{"formula": "hexagonal La2O3", "sg": "P-3m1", "case": "substitutional Ru on the La site", "xc": "r²SCAN", "remark": "this charge state isn't settled", "Q_Bader(Ru), q = +5 [e]": 2.21}